Computed values

formula & space group & system & functional & remark & result & observed \\
\hline
Sr$_{6}$MgAg & - & (100) film, ~9 Å slab cut parallel to the {110} planes of the tetragonal parent structure & HSE06 & - & calculated bandgap energy 0.00 eV & - \\
Mg$_{3}$Ga$_{2}$GeO$_{8}$ & Cm, #8 & neutral Mg-on-Ga antisite defect (site 2 of 2), 28-atom simulation cell & HSE06 & - & average outward breathing displacement of the defect's nearest neighbours 0.089 Å; largest atomic shift in the host crystal 0.486 Å & - \\
BaSc$_{2}$S$_{3}$ & P$\bar{3}$m1, #164 & - & SevenNet-0 (machine-learned potential) & without LO-TO splitting & highest-frequency Γ mode without LO–TO splitting 271 cm^-1 & - \\
AgCuAl2Se4 & I-42m & - & HSE06 & - & calculated bandgap energy 1.76 eV & - \\
Ti$_{3}$Ru & P4/mmm, #123 & - & PBEsol & - & cell volume per atom 15.3 A^3/atom & - \\
InGaZnO4 & R3m & Sc substituting for Ga, 1 in 7 & r2SCAN & - & calculated maximum gap around the Fermi energy 1.904 eV; calculated occupied-unoccupied gap 1.904 eV & undoped InGaZnO4 (R-3m): band gap = 3.5 eV (single crystal) \\
PtAl$_{5}$ & I4/mcm, #140 & substitutional Au impurity at the Pt site, 1-in-4 replacement & r2SCAN & doubtful & DOS within ~0.4 eV of E$_{F}$ 0.207 states/eV per atom & - \\
TiPtSTe$_{3}$ & P3m1, #156 & neutral Te vacancy (site 2 of 3), 24-atom simulation cell & HSE06+D3(BJ) & - & DOS within ~0.4 eV of E$_{F}$ 0.311 states/eV per atom; near-E$_{F}$ spin polarization 34.64 %; total magnetic moment per cell 0.544 μB; highest spin magnetic moment among all atomic sites 0.421 μB & - \\
PbCd$_{2}$ZnSe$_{4}$ & Cm, #8 & - & r2SCAN+SOC & - & electron effective mass m* 0.20 m_e & - \\
Ta$_{5}$W$_{2}$VC$_{8}$ & Cm, #8 & - & mBEEF & - & DOS within ~0.4 eV of E$_{F}$ 0.341 states/eV per atom & - \\
GaAl$_{5}$(10$\bar{1}$0) & P$\bar{3}$m1, #164 & film 9.9 angstroms in thickness & PBEsol & - & calculated bandgap energy 0.00 eV & - \\
Sc2Au3Ag & P4mm & (110) surface, 12.4 Å film & PBEsol & - & workfunction 4.28 eV & - \\